1. initially uncovered monoclinic-phase HfO2 (-111) facet following adsorption of 5.3 HCl per square nanometre, reaction HCl(g) → HCl(surface, split or whole), 1.31 nm² surface cell: rev-vdW-DF2//r²SCAN+rVV10 (remark: not checked against measurements; a rebuilt layer, which a real surface needn't reach) mean energy of reaction for building up this coverage from zero -1.48 eV, mean energy of reaction for raising the coverage from 3.1 per nm² to this value -1.16 eV